At the DFT-PBEsol level, SrCoRuGe₂ (#119) shows a calculated band gap of 0.0 eV.
At the MGGAC level, MgZnO2 (Pmmn) (+3% biaxial strain in the (100) plane, other dimensions held) shows a calculated band gap of 3.0 eV. Experiment gives Mg0.5Zn0.5O (alloy) a band gap of 4.5 eV (film, metastable solid solution).